First-principles data

According to r2SCAN with semicore states, an O atom (bonded to 1 In and 2 Ga at 1.82 to 2.15 Å) in amorphous 1:4:1 indium-gallium-zinc oxide (quenched structure 3, no defects) (remark: such values missed their lab check; a learned potential made the glass) has a ¹⁷O quadrupole coupling constant (C_Q) of 4.71 MHz.